Calculated properties

According to rev-vdW-DF2 on r2SCAN+rVV10 geometries, one Kr atom in amorphous-phase Zr2Al2O7 (at one cell's lowest site, centred 2.19 Å from the nearest atom of the undisturbed glass, closest contact Kr to O 2.61 Å) (remark: not checked against measurements; a learned potential made the glass; bonds of the glass change) has a ΔE_sol (free gas → dissolved state, negative if exothermic) of 2.04 eV.
At the r2SCAN+rVV10 level, the band of the wag of CH2 bonded to two C (one mode per cell) at the reacting site before the step O-H* + O-Si(nPr)Cl2* → (O)2Si(nPr)Cl* + HCl (earlier: Si(nPr)Cl3 binds at O-H and loses Cl as HCl) on a-SiO2 (4.1 OH/nm²) (1.5 nm² cell) (remark: such values missed their lab check in r2SCAN+rVV10; one small patch, and a learned potential made the glass) shows a harmonic vibrational frequency of 1355 1/cm.